DFT (PBEsol) predicts that the (11-20) surface of SrZrBi2 (R-3m) (6.5 Å film) has an electron work function of 3.61 eV.

DFT (PBE) gives a (010)-oriented AuCu$_3$Sn$_4$ surface (C2/m) (4.3 Å slab) an electron work function of 4.37 eV.